First-principles data

amorphous In-Zn-O with In:Zn = 2:1, In atom (bonded to 5 O; 3.33 Å from the defect) at interstitial H (charge -1; as H on metal; nearest metals Zn at 1.7 Å, In at 2.0 Å, Zn at 2.5 Å, In at 3.1 Å and In at 3.3 Å); HSE06 on r2SCAN geometries (remark: such values missed their lab check, which had only other elements; a learned potential made the glass; usually not the lowest form at this charge; includes a lasting rearrangement of the glass; the sign means little, as η is near 1); QCC C_Q for In-115 -175 MHz
amorphous In-Ga-O with In:Ga = 2:1, In atom (bonded to 5 O at 2.08 to 2.22 Å), no defects, quench #7; r2SCAN with semicore states (remark: such values missed their lab check, which had only other elements; a learned potential made the glass); QCC C_Q for In-115 85 MHz
amorphous In2O3, In atom (bonded to 5 O at 2.10 to 2.22 Å), defect-free, quenched sample 6; LAK on r2SCAN geometries (remark: such values missed their lab check, which had only other elements; a learned potential made the glass); QCC C_Q for In-115 284 MHz
amorphous In-Ga-Zn-O (In:Ga:Zn = 3:1:1), In atom (bonded to 5 O; 3.33 Å from the defect) at interstitial H (charge -1; as H on metal; nearest metals Zn at 1.6 Å, Ga at 1.8 Å, In at 3.1 Å, In at 3.3 Å and In at 3.3 Å); HSE06 on r2SCAN geometries (remark: such values missed their lab check, which had only other elements; a learned potential made the glass; usually not the lowest form at this charge); QCC C_Q for In-115 289 MHz
amorphous In-Ga-O with In:Ga = 3:1, In atom (bonded to 6 O; to 5 O without the defect; 3.99 Å from the defect) at an O vacancy holding one H (charge -1; as H on metal; the missing O was bonded to 3 In and 1 Ga; nearest metals In at 2.1 Å, In at 2.2 Å, Ga at 2.5 Å, In at 2.7 Å and In at 3.6 Å); r2SCAN (remark: such values missed their lab check, which had only other elements; a learned potential made the glass; it may ionize in a larger cell; metals trap two of the electrons, and in HSE06 such forms are almost never as stable as charge +1); QCC C_Q for In-115 -217 MHz; EFG asymmetry parameter η 0.52
amorphous In-Zn oxide (In:Zn = 5:1), In atom (bonded to 5 O; 3.79 Å from the defect) at an O vacancy holding one H (charge +1; as H on metal; the missing O was bonded to 3 In; nearest metals In at 2.0 Å, In at 2.3 Å, In at 2.3 Å, Zn at 3.0 Å and In at 3.4 Å); r2SCAN (remark: such values missed their lab check, which had only other elements; a learned potential made the glass); QCC C_Q for In-115 135 MHz; EFG asymmetry parameter η 0.48
amorphous In-Ga-Zn oxide (In:Ga:Zn = 4:1:1), In atom (neighbours O at 2.13, 2.14, 2.14, 2.23 and 2.27 Å; nearest metal Ga at 3.02 Å; 2.33 Å from the defect) at an O vacancy (charge +2; the missing O was bonded to 2 In and 1 Ga; nearest metals In at 2.3 Å, Ga at 2.6 Å, In at 2.8 Å, Zn at 3.0 Å and In at 3.8 Å); r2SCAN (remark: such values missed their lab check, which had only other elements; a learned potential made the glass); QCC C_Q for In-115 308 MHz; EFG asymmetry parameter η 0.32
amorphous In-Ga-Zn oxide (In:Ga:Zn = 10:1:1), In atom (with a share of the trapped electrons; neighbours O at 2.00, 2.17, 2.30 and 2.65 Å; nearest metal In at 2.88 Å; 4.3 Å from the defect) at interstitial H (charge -1; as a hydroxyl; nearest metals In at 2.7 Å, In at 2.8 Å, In at 2.8 Å, In at 3.0 Å and In at 3.0 Å); r2SCAN (remark: such values missed their lab check, which had only other elements; a learned potential made the glass; metals trap two of the electrons, and in HSE06 such forms are almost never as stable as charge +1; includes a lasting rearrangement of the glass; the sign means little, as η is near 1); QCC C_Q for In-115 -331 MHz; EFG asymmetry parameter η 0.91
amorphous In-Zn-O with In:Zn = 1:2, In atom (bonded to 5 O; to 6 O without the defect; 2.61 Å from the defect) at an O vacancy (charge 0; the missing O was bonded to 2 In and 2 Zn; nearest metals Zn at 2.1 Å, Zn at 2.2 Å, In at 2.3 Å, In at 2.6 Å and Zn at 3.3 Å); HSE06 on r2SCAN geometries (remark: such values missed their lab check, which had only other elements; a learned potential made the glass); QCC C_Q for In-115 232 MHz